## clean Si(111)-2×2 with adatoms, reaction SiH2I2(g) → SiH2I* + I* (dissociative adsorption; SiH2I goes to the Si rest atom and I to the Si adatom) at an adatom and the nearest rest atom (bare Si and bare Si), 1.54 nm² cell
r2SCAN+rVV10 results
TS distance between the two Si atoms that become bonded: 2.81 Å
TS distance between the I and Si atoms that become bonded: 3.72 Å
d(Si–I) at the TS (bond cleaved): 2.47 Å
lower bound on the imaginary vibrational wavenumber of the transition state: 23 cm^-1